Computed values

PBE+D3(BJ) predicts that a two-dimensional crystal of monoclinic Sn4HfS10 in C2/m (1L) (remark: doubtful: the k-mesh, or the interpolation on it, may be too coarse) has a harmonic mean of the directional hole effective masses of 0.370 m_e.
GGA-PBE predicts that monoclinic Ga2AlP3O12 in C2 (remark: doubtful) has a harmonic mean of the directional hole effective masses of 5.162 m_e.
DFT-LDA predicts that monoclinic CdZn2MgO4 in Pm has a harmonic mean of the directional hole effective masses of 0.456 m_e.
r2SCAN+D3(BJ) predicts that rhombohedral Na4Sb4Se7S in R3m (remark: doubtful) has a harmonic mean of the directional hole effective masses of 0.622 m_e.